Computed values

With PBEsol, we obtain for VW<sub>2</sub>CN<sub>2</sub> [P3m1] (P = 2 GPa) a density of states within about 0.4 eV of the Fermi level of 0.543 states/eV per atom. Calculations on Be<sub>2</sub>NiCdAl<sub>2</sub> [Pm] (P = 12 GPa) with RPBE yield a density of states within about 0.4 eV of the Fermi level of 0.356 states/eV per atom.